First-principles data

Compound; System; Method; Remark; E_bind (> 0 if bound) relative to interstitial F 4.7 Å into amorphous SiO₂, E_F at VBM (a-Al₂O₃) [eV]; Fluorine binding energy with respect to interstitial F 4.7 Å into amorphous SiO₂ (positive = bound), Fermi level in the middle of the amorphous Al₂O₃ band gap [eV]
V_O + F near the interface of a-Al₂O₃ on a-SiO₂; 1.7 Å from interface 1 on the amorphous SiO₂ side; HSE06; "one site in one model; not checked against measurements"; 4.18; 4.16